First-principles data

Hf₄CN₃ (Pm-3m), neutral Hf vacancy defect (Vac_Hf) (next to 6 N), 32-atom supercell | r2SCAN meta-GGA | density of states within about 0.4 eV of the Fermi level: 0.210 states/eV per atom
K₂AgBiSb₂ (P-4m2), Ge on the Bi site (Ge_Bi), sublattice concentration 1/4 | GGA-PBE | density of states within about 0.4 eV of the Fermi level: 0.261 states/eV per atom
SrMg₂ Laves phase | GGA-PBEsol | density of states within about 0.4 eV of the Fermi level: 0.738 states/eV per atom
SrAg₂AlSb (I4mm) | r2SCAN meta-GGA | density of states within about 0.4 eV of the Fermi level: 0.269 states/eV per atom